Calculated properties

| formula | space group | case | functional | remark | result |
|---|---|---|---|---|---|
| amorphous 1:1:4 indium-gallium-zinc oxide | - | O atom (of a hydroxyl; neighbours Ga at 1.91 Å (which has 4 O), Zn at 2.06 Å (3 O), Zn at 2.46 Å (5 O); H at 0.983 Å; 0.98 Å from the defect) at interstitial H (charge -1; as a hydroxyl; nearest metals Ga at 2.4 Å, Zn at 2.5 Å, Zn at 2.6 Å, Ga at 2.8 Å and Ga at 3.0 Å) | DFT-r2SCAN | not checked against measurements; a learned potential made the glass; it may ionize in a larger cell; metals trap two of the electrons, and in HSE06 such forms are almost never as stable as charge +1; without the cell's charged background, about 0.2 eV higher per unit of positive charge; with the core hole its sign may differ | initial-state O 1s core-level shift (CLS) from the mean O binding energy in the defect-free film 0.60 eV; initial-state O 1s core-level binding energy shift relative to the same atom in the defect-free structure 0.00 eV |
| single Co atom on unsupported pristine single-layer graphene at 6% equibiaxial tensile strain | - | at the transition state for passing through | r²SCAN+rVV10 | - | atom-to-midplane distance of the sheet 0.44 Å; q$_{Bader}$(Co) 0.75 e; Hirshfeld-partitioned spin magnetization on Co 0.86 μ_B; M$_{tot}$ 1 μ_B; minimum Co–C distance 1.79 Å; energy cost of deforming the sheet 6.94 eV |
| Ir(CH2CHCH2)(CO)3 adsorbed on Si-terminated IrSi(011) (axes b < a < c) | - | - | rev-vdW-DF2 | this method missed its lab check | adsorption energy, with more negative values meaning stronger binding -2.93 eV; formation energy w.r.t. Ir(s) + CH$_{4}$(g) + H$_{2}$O(g) + H$_{2}$(g) 6.77 eV |
| fluorinated monoclinic HfO$_{2}$($\bar{1}$11) surface at a F coverage of 18.3 nm⁻² | - | ligand transfer F* + BBr3 → Br* + BFBr2, which hands Br to a top Hf atom (originally bonded to 5 F and 3 O), 1.31 nm² cell | r²SCAN+rVV10 | this method missed its lab check on barriers; a lower path may exist; a surface atom is also pulled from its site; the product has a lower form; the starting site has a lower form; the surface is metastable, as it has a lower form | overall energy barrier, desorption included (largest energy rise from any state to any later state) 0.90 eV |
| pristine W(110) | - | tetrakis(dimethylamido)hafnium adsorbed on a full inhibitor layer of thiophene (bound by thiophene → C4H4S*; 2.7 per nm²), 1.48 nm² cell, gas at 10 Pa | transition-state theory on optB88-vdW//r²SCAN+rVV10 | not checked against measurements; with estimated vibrations | log10 of the equilibrium site occupancy (fraction of sites) by the intact molecule at 250 °C, neglecting reactions -5.2 |
| KAu$_{5}$ | P6/mmm | r2SCAN structure | HSE06 + Boltzmann transport with a constant mean free path | not checked against measurements | transverse orbital magnetoresistance Δρ/ρ at Bλ = 100 T nm (averaged over three axes) 2.2 %; transverse orbital magnetoresistance Δρ/ρ at Bλ = 1000 T nm (averaged over three axes) 48 %; three-axis-averaged longitudinal orbital magnetoresistance at Bλ = 100 T·nm 1.1 %; three-axis-averaged longitudinal orbital magnetoresistance at Bλ = 1000 T·nm 19 % |
| low-cristobalite SiO$_{2}$ (101) facet terminated by single silanols at 4.9/nm² | - | O atom (in C4H10AlO4; bonded to H and O) of the adsorbed product of the step O-AlMe(OiPr)* + O3 → O-AlMe(OCMe2-OOOH)* (earlier: AlMe2(OiPr) monomer binds at O-H and loses Me as CH4), coverage 0.61 per nm² | r²SCAN ΔSCF on r²SCAN+rVV10 geometries | its lab check passed, but had no case like this; the product may have lower forms | initial-state term of ΔE$_{B}$(O 1s) relative to the substrate line 1.28 eV |
| amorphous TiO$_{2}$ with 4.1 OH per 100 Å² of surface | - | reaction C2H3O2* + H2O → AcOH + OH* at a full inhibitor layer of acetic acid (bound by AcOH + OH* → C2H3O2* + H2O; 4.1 per nm²), 1.46 nm² cell | rev-vdW-DF2//r²SCAN+rVV10 | r2SCAN+rVV10 missed its lab check on layers' densities and losses; one patch of a glass that a learned potential made | E$_{TS}$ relative to the separated reactants -0.67 eV; E(adsorbed products) − E(separated reactants) -0.71 eV; net reaction energy with reactants and products at infinite separation 0.46 eV; energy required to desorb the gaseous product 1.17 eV |
| bixbyite diindium trioxide | Ia$\bar{3}$ | N$_\text{i}$, charge +3, C2 symmetry, local vibrational mode: the highest of 3 | RPBE at r²SCAN's lattice | its lab check passed, but had no case like this | harmonic wavenumber 1189 cm-1 |
| amorphous AlN network | - | one Ne atom, at one cell's bottleneck, in a ring of 4 Al and 4 N atoms, centred 1.68 Å from the nearest atom of the undisturbed glass, closest contact Ne to Al 2.04 Å | PBE0-D3(BJ) on r²SCAN+rVV10 geometries | not checked against measurements; a learned potential made the glass; bonds of the glass change | energy barrier for permeation from the gas phase to the highest saddle point on the most favourable path through the glass 3.93 eV; migration barrier from the lowest-energy site to the highest saddle point on the most favorable path through the glass 2.66 eV |
| SiMe3(OMe) adsorbed on Si(100)-(2×1), with one H on each dimer atom | - | coverage 0.85 per nm², intact | r²SCAN+rVV10 | - | E$_{def}$,surf 0.00 eV; E(adsorbate in adsorbed geometry) − E(relaxed free adsorbate) 0.01 eV; interaction energy of the deformed adsorbate and surface -0.35 eV; adsorption energy contribution from nonlocal vdW correlation -0.28 eV |
| TiAl (titanium monoaluminide) | P4/mmm | random distribution of interstitial oxygen, 2.9 per 100 lattice sites | LDA on PBEsol geometries | - | electronic density of states at the Fermi energy, N(E$_{F}$) 0.85 states/(eV atom) |
| amorphous ternary oxide containing indium and gallium in a mole ratio of 1 to 5 | - | O atom (of a hydroxyl; neighbours Ga at 2.00 Å (which has 4 O), In at 2.05 Å (6 O); H at 0.979 Å; 0.98 Å from the defect) at interstitial H (charge -1; as a hydroxyl; nearest metals Ga at 2.5 Å, In at 2.6 Å, Ga at 2.7 Å, Ga at 3.0 Å and Ga at 3.1 Å) | LAK ΔSCF on r²SCAN geometries | a learned potential made the glass; metals trap two of the electrons, and in HSE06 such forms are almost never as stable as charge +1; without the cell's charged background, about 0.2 eV higher per unit of positive charge | oxygen 1s core-level binding energy minus its mean value in the film without defects 0.28 eV |
| low-density non-crystalline InGaZnO$_{4}$ (mass density 5.53 g/cm³) | - | In atom (bonded to 5 O at 2.08 to 2.17 Å), defect-free, quenched sample 1 | HSE06 on r²SCAN geometries | such values missed their lab check, which had only other elements; a learned potential made the glass | ¹¹⁵In quadrupolar coupling constant C_Q -193 MHz |
| NbCl$_{5}$(g) + 13/4 SiH$_{2}$Cl$_{2}$(g) → NbSi$_{2}$(s) + 5/4 SiCl$_{4}$(g) + 13/2 HCl(g) | - | - | ωB97M-V with measured sublimation enthalpies and rev-vdW-DF2's formation energy of the solid | this method missed its lab check | ΔH$_{r}$ at 298 K 1.40 eV |
| freestanding (100)-oriented ZrO$_{2}$ thin film 6 cation layers thick, cut from the ferroelectric orthorhombic Pca2_1 phase | - | polar axis c, 1×2 cell, bare, doped with 2 N for O and 1 O vacancy per 51 Å² cell, dopants in the second cation layer | r²SCAN on r²SCAN+rVV10 geometries | not checked against measurements; the doped film is only metastable | reaction energy for N doping by NH$_{3}$ with H$_{2}$O given off 3.069 eV per N; change in vacuum-level offset upon doping (face nearer the dopants minus far face) 0.18 eV |
| cubic SiC (3C, F-43m) with 3.12% of the silicon atoms replaced by arsenic (1.5×10²¹ cm⁻³) | - | periodic array of neutral dopants, at the undoped r2SCAN lattice, no spin-orbit coupling | TASK on r²SCAN geometries | the same calculation in HSE06 missed its lab check | m*$_{e}$,opt of the undoped host in the RBA at matched carrier density 0.348 m_0; unscreened plasma energy of the undoped host in the rigid-band approximation at the same electron concentration 2.45 eV |
| near-interface Ti_Ga plus H in an a-Al$_{2}$O$_{3}$/a-InGaZnO$_{4}$ stack | - | 2.2 Å into the amorphous InGaZnO4 from interface 1 | DFT-HSE06 | one site in one model; not checked against measurements | binding energy of H relative to a free H atom (positive if bound), Fermi level at the VBM of amorphous InGaZnO$_{4}$ 5.49 eV; H binding energy with E$_{F}$ at midgap of a-InGaZnO$_{4}$ (free-atom reference, positive = bound) 4.18 eV; detachment energy of hydrogen as a free atom when the Fermi level lies at the conduction band edge of amorphous InGaZnO$_{4}$ 2.87 eV |
| diamond-cubic Ge | Fd-3m | P on Ge's site, charge +1, no free-carrier scattering, 1e20 defects/cm³ | HSE06 (partly with r²SCAN force constants) + T-matrix and Boltzmann transport | the same calculation in r2SCAN missed its lab check on dopants that give free carriers | avg. phonon-defect relaxation rate 1/τ$_{def}$ (f = 0.5 THz) 0.0041 ns⁻¹; avg. phonon-defect relaxation rate 1/τ$_{def}$ (f = 1 THz) 0.068 ns⁻¹; avg. phonon-defect relaxation rate 1/τ$_{def}$ (f = 1.5 THz) 0.42 ns⁻¹; avg. phonon-defect relaxation rate 1/τ$_{def}$ (f = 2 THz) 4.8 ns⁻¹; avg. phonon-defect relaxation rate 1/τ$_{def}$ (f = 3 THz) 30 ns⁻¹; avg. phonon-defect relaxation rate 1/τ$_{def}$ (f = 4 THz) 34 ns⁻¹ |
| gaseous TaOCl | - | name: chlorooxotantalum | ωB97X-D3(BJ) | a ground state's spin is unsure; lacks the spin-orbit correction | ω_1 (harmonic, 3 modes in ascending order) 168 cm-1; ω_2 (harmonic, 3 modes in ascending order) 404 cm-1; ω_3 (harmonic, 3 modes in ascending order) 1048 cm-1 |
| YF$_{3}$ (010) surface | - | reaction YCl2* + F* → Y vacancy + YFCl2(g) at a top Y atom (originally bonded to 8 F), 1.66 nm² cell | HSE06-D3(BJ)//r²SCAN+rVV10 | not checked against measurements | ΔE$_{des}$ of the etch product 5.90 eV |
| an isolated pair of neutral Be and Br atoms | - | lowest electronic state found, relative to the separate atoms | scalar-relativistic Hartree-Fock | not checked against measurements | interaction potential at an internuclear distance of 0.35 Å 859.8 eV; interaction potential at an internuclear distance of 0.4 Å 627.2 eV; interaction potential at an internuclear distance of 0.45 Å 458.5 eV; interaction potential at an internuclear distance of 0.5 Å 338.9 eV; interaction potential at an internuclear distance of 0.6 Å 195.1 eV; interaction potential at an internuclear distance of 0.7 Å 120.7 eV |
| ClF$_{3}$ on bare, buckled-dimer Si$_{0.5}$Ge$_{0.5}$(100) with p(2×2) periodicity | - | coverage 0.82 per nm², reacted: split into Cl (on Ge) and 3 × F (on Si), 3 Cl-F bonds opened | rev-vdW-DF2//r²SCAN+rVV10 | the same calculation in r2SCAN+rVV10 missed its lab check; one random arrangement of the alloy | reactive adsorption energy from the gas (negative if exothermic) -12.73 eV |
| CCHCHCCHC* → CCHCHC* + CHC* on the Si-terminated C49-TiSi$_{2}$(021) surface (a < c < b) | - | - | harmonic transition-state theory on RPBE//rev-vdW-DF2 | - | log10(k$_{1}$/s⁻¹), forward step, T = 200 °C -2.1; log10(k$_{1}$/s⁻¹), forward step, T = 300 °C 0.4; log10(k$_{1}$/s⁻¹), forward step, T = 400 °C 2.2; base-10 logarithm of the per-site reverse rate constant in s⁻¹ at 300 °C and unit coverages 3.6 |